DFT results

[PBEsol] Y3Al2 (space group No. 127), neutral Al-site vacancy, 30-atom cell: DOS within ~0.4 eV of EF = 1.237 states/eV per atom